Computed values

Compound  Space group  Functional  ρ [g/cm³]  Mean nearest-neighbour distance [angstrom]  Cell parameter a [angstrom]  Unit-cell parameter b [angstrom]  c [angstrom]  β angle of the conventional unit cell [°]
Y2TeSeF2  C2/m  r2SCAN  5.127  2.635  18.96  4.099  7.107  97.74